Task: estimate the r2SCAN+rVV10 result for the (110) surface of RuCoGaGe in F-43m (6.2 Å film).
Answer: work function Φ 4.90 eV

Q: What does LDA give for As1 Fe3(111) surface in Pm-3m, cubic (film 4.1 angstroms in thickness)?
A: The work function Φ is 4.89 eV.